Task: estimate the HSE06 result for Ba4CaMn2O9 in P321.
Answer: calculated band gap 4.12 eV

Task: estimate the r2SCAN result for CaV2TeO8 in C2/m.
Answer: elastic stiffness C46 4.8 GPa

Q: What does r2SCAN give for Sc2MgO in R3m?
A: The spectral width of the hyperbolic regime is 0.00 eV and the ⟨ε2^inter⟩ (800–2500 nm) is 32.

Task: estimate the r2SCAN+rVV10 result for Cs2AcUS4 in P2/m.
Answer: onset of opposite-spin states below the top of the valence band 2.67 eV and spin splitting between the conduction band edges 0.20 eV